Simulation summary

Ge2Si2C (R3m) was studied in GGA-PBEsol, where its ΔEf equals 0.4 eV atom⁻¹.
Within HSE, RbTaAs₂ (I-42d) (same cell size and shape as KTaAs₂) is found to have a calculated band gap of 0.8 eV.
ordered MgS₀.₂Se₀.₈ (Immm) was studied in GGA-PBEsol, where its polarization-averaged long-wavelength refractive index equals 2.530.
Within GGA-PBEsol, Cu₃Pt (I4/mmm) is found to have a ρ(300 K) of 3 μΩ-cm. In experiments on Cu3Pt (disordered fcc (A1), Fm-3m), the resistivity is 1.8 μΩ cm (298 K, phonon part only, residual resistivity subtracted).